First-principles data

| Compound | Space group | System | Method | Remark | Result |
|---|---|---|---|---|---|
| In<sub>4</sub>Ga<sub>4</sub>S<sub>3</sub>Se<sub>5</sub> | #156 | - | PBE+D3(BJ) | - | computed minimum direct band gap 0.610 eV |
| ordered Li<sub>0.25</sub>Na<sub>1.75</sub>O | #12 | - | GGA-PBEsol | - | V/N 15.2 Å3/atom |
| InBNSb | R3m | +1.5% uniaxial strain along [11-20] | GGA-PBEsol | - | V/N 17.2 Å3/atom |
| Zr<sub>2</sub>Mo<sub>2</sub>Te<sub>3</sub>Se<sub>5</sub> | - | atomically thin sheet | PW91 | doubtful | WF 5.03 eV |